First-principles data

When LaYS (space group P4/nmm) is calculated with DFT-r2SCAN, the ρ is 5.12 g cm⁻³, the signed distance to the hull of all other phases (positive above) is 141 meV per atom, the cohesive energy of the solid is 5.15 eV/atom and the total density of states (TDOS) at EF is 0.77 per eV per atom.